DFT results

crystal; symmetry; theory; volume [Å³ per atom]
hexagonal ZnIn2SiO6; P-6m2, hexagonal; PBE; 12